Calculated properties

At the hybrid DFT (HSE06) level, near-interface N vacancy in SiO2/GaN(1-100) (GaN side of interface 1, d = 0.5 Å, NN = 3 Ga + 1 Si) (remark: one site in one model; includes a wider rearrangement of the stack; the carrier is trapped on other atoms nearby; this method missed its lab check; includes rebonding) shows a vertical level above valence band of GaN (charge -1 to 0) of 1.26 eV, a relaxation energy after the vertical transition (charge -1 to 0) of 1.73 eV and a mass-weighted displacement ΔQ between the charge states (0/-1) of 18.1 amu^½ Å.